Ta [Im-3m], gold replacing tantalum at the pure edge (1/2)⟨111⟩ dislocation, Burgers vector 1/2⟨111⟩, line along ⟨112⟩, glide plane (110), one defect per 8.0 Å of line
functional: DFT (PBEsol)
dNN(Au) in the bulk: 2.87 Å
Lowdin charge of Au, bulk: 0.71 e